4H-silicon carbide [P6_3mc], Al(Si)-F(i) associate, 4H polytype, charge -1, spin 1/2, on the hexagonal site of Si, about C1 symmetry, nucleus: F with 1 Al at 1.77 Å and 1 Si at 1.83 Å, part of the defect, 2.21 Å from the atom with the most spin by DD-PBE0 on HSE06 geometries (remark: this charge is never the stable one) => isotropic ¹⁹F hyperfine coupling constant 168 MHz, anisotropic hf coupling A_aniso of ¹⁹F (A∥ = A_iso + 2A_aniso) 127 MHz, spin-up minus spin-down electron count in the atom's Voronoi cell 0.065 electrons